Formula; Method; Unrelaxed work of separation [J/m²]; Spacing [Å]; Work function of the contact [eV]; Change of vacuum level on adding the sheet [eV]
monolayer MoSSe (S side down) on Zn(0001); r2SCAN+rVV10; 0.522; 3.03; 4.19; -0.256
1L PtS₂ on a TiC (100) electrode; r2SCAN+rVV10; 0.738; 2.62; 4.62; 0.364